| Crystal | Space group | Case | Functional | Remark | Result |
|---|---|---|---|---|---|
| moncheite (platinum ditelluride) | - | tellurium 3d core state, reference: NiTe2, in space group 164 | DFT-r2SCAN | - | BE relative to EF 573.05 eV; core-level shift 0.43 eV; initial-state CLS 0.35 eV; final-state part of the XPS binding energy shift 0.08 eV |
| TbAgPb | P63mc, #186 | mobile holes (h⁺) | r2SCAN+SOC | The undoped crystal's own electrons and holes change the coefficient by 10 μV/K or more up to 10²⁰ per cm³ at 300 K, up to 10²⁰ at 600 K and up to 10²¹ at 900 K, and the second set's often at heavier doping and lower temperature too. Those values, of which some even have their sign reversed, hang on the overlap, and on giving electrons and holes the same relaxation time. r2SCAN can close a real gap. In the DFT code and without spin-orbit coupling, HSE06 gives these bands no gap | Seebeck coefficient α for a doping density of 1e+18/cm³ at 900 K -33 μV/K; Seebeck coefficient α for a doping density of 1e+19/cm³ at 900 K -33 μV/K; Seebeck coefficient α for a doping density of 1e+20/cm³ at 900 K -30 μV/K; Seebeck coefficient α for a doping density of 1e+21/cm³ at 900 K 25 μV/K |